First-principles data

Compound & Case & Method & Remark & Harmonic wavenumber [cm-1] & Harmonic wavenumber with D in place of H [cm-1] \\
\hline
Si(001)-(2×1) surface terminated with hydrogen except at the reaction site & band of the umbrella of SiH3 bonded to Ge (one mode per cell) at the reacting site after the step SiH3Cl(g) → SiH3* + Cl* (at the two atoms of one dimer (bare Ge and bare Ge)), slab model with a cell area of 2.4 nm² & r²SCAN+rVV10 & the product may have lower forms & 849 & 629 \\